Calculated properties

Task: estimate the HSE06 hybrid DFT result for S on the Se site (S_Se) (site 1 of 3) in Cd4Se3Te (space group Pc) (1 in 12) (remark: doubtful: it includes the strain energy of another functional's geometry).
Answer: substitution energy 0.0 eV

Task: estimate the MACE-MPA-0 (machine-learned potential) result for As on the Si site (As_Si) in lanthanum palladium silicide La2PdSi3 (space group P6/mmm) (1 in 12).
Answer: substitution energy -0.3 eV

Q: What does HSE06 hybrid DFT give for Zn substituting for Al in C11b Cr2Al (space group I4/mmm) (1 in 9)?
A: The substitution energy is 1.0 eV.

Q: What does r2SCAN meta-GGA give for Hg on the In site (Hg_In) (site 3 of 5) in Ga2In5P3Sb4 (space group Cm) (1 in 15)?
A: The substitution energy is 0.9 eV.